DFT results

When Cs3MgGe2Br9 (R3m) is calculated with r2SCAN meta-GGA, the formation energy per atom is -1.43 eV per atom.

When BiPdNbO5 (Pm) is calculated with r²SCAN+rVV10, the formation energy per atom is -1.77 eV per atom.

We ran r²SCAN+rVV10 on silver dimolybdate (P21/c) and found that its formation energy per atom is -1.58 eV per atom.

We ran r²SCAN+rVV10 on KAuS (Cmcm) and found that its formation energy per atom is -0.84 eV per atom.

We ran r²SCAN+rVV10 on Y2Ti2Si2H (I4/mmm) and found that its formation energy per atom is -0.77 eV per atom.

When CsIClF (P4mm) is calculated with r2SCAN meta-GGA, the formation energy per atom is -1.63 eV per atom.

We ran r²SCAN+rVV10 on Pb2O(SeO3) (C2/m) and found that its formation energy per atom is -1.17 eV per atom.

When Ca3In (Fm-3m) is calculated with r2SCAN meta-GGA, the formation energy per atom is -0.28 eV per atom.

When SrPdSb (P63/mmc) is calculated with r²SCAN+rVV10, the formation energy per atom is -1.00 eV per atom.

When sodium carbonate (Cc) is calculated with DFT (PBEsol), the formation energy per atom is -1.78 eV per atom. In experiments on Na2CO3 (C2/m), the formation enthalpy is -1131 kJ/mol (298 K).

When Sc3Ta3O2Se10 (P-1) is calculated with r²SCAN+rVV10, the formation energy per atom is -1.57 eV per atom.

When CuScTe2 (P63mc) is calculated with HSE06 hybrid DFT, the formation energy per atom is -1.00 eV per atom.

We ran vdW-DF-cx on BaHgTeSe (Cmc21) and found that its formation energy per atom is -1.10 eV per atom.

When NaAgWO4 (P21) is calculated with r2SCAN meta-GGA, the formation energy per atom is -1.82 eV per atom.

When CaGeSe2 (R-3m) is calculated with r2SCAN meta-GGA, the formation energy per atom is -1.16 eV per atom.

When LiPaN2 (R-3m) is calculated with rev-vdW-DF2, the formation energy per atom is -1.38 eV per atom.

When CsBiO2 (C2/c) is calculated with HSE06 hybrid DFT, the formation energy per atom is -1.28 eV per atom.

When LaBe2Si2 (I4/mmm) is calculated with r2SCAN meta-GGA, the formation energy per atom is -0.37 eV per atom.

We ran r²SCAN+rVV10 on BaPb3Bi4 (P4/mmm) and found that its formation energy per atom is -0.22 eV per atom.

When LiBiTe2 (I41/amd) is calculated with rev-vdW-DF2, the formation energy per atom is -0.49 eV per atom.

We ran r²SCAN+rVV10 on antifluorite K2Se (Fm-3m) and found that its formation energy per atom is -1.29 eV per atom. When K2Se (Fm-3m) is measured, the formation enthalpy is -373 kJ/mol (CaF2 structure (C1), 298 K).

We ran r²SCAN+rVV10 on Ti4Ag7Ga5 (P4/mmm) and found that its formation energy per atom is -0.27 eV per atom.

When SnWO4 (P21/c) is calculated with r²SCAN+rVV10, the formation energy per atom is -2.01 eV per atom. Experiment gives SnWO4 (phase not stated) a formation enthalpy of -1163 kJ/mol (298 K).

We ran rev-vdW-DF2 on TiAsTe (Immm) and found that its formation energy per atom is -0.72 eV per atom.